Simulation summary

CaCuP2O7 in P-1, No. 2 by r²SCAN → C45 -5.0 GPa, C46 10.2 GPa, C56 4.4 GPa
Sr2NiP2 in C2/m, No. 12 by r²SCAN → C11 116 GPa, C12 29.9 GPa, C13 46.8 GPa, C22 141 GPa, C23 32.4 GPa, C33 111 GPa
Sr3Ga8Al3 in Immm by r²SCAN → C44 12.8 GPa, C55 41.4 GPa, C66 34.3 GPa
Mg4AgGa3 in Pmma, No. 51 by r²SCAN (remark: elastically unstable) → C44 27.4 GPa, C55 -2.2 GPa, C66 30.4 GPa